First-principles data

Ac2 Pd6 Si1(113) surface in P4mm, tetragonal; r2SCAN; γ_surf 1.10 J/m²
orthorhombic ReO2; HSE06; computed band gap 1.08 eV
Cl1 La4 O8 P1 Si2 in Pnma, orthorhombic; r²SCAN+rVV10; magnetic moment 0.00 μB per atom
Al2 K1 Li1 Si2 in P4/nmm, tetragonal; r2SCAN; bulk modulus B 30 GPa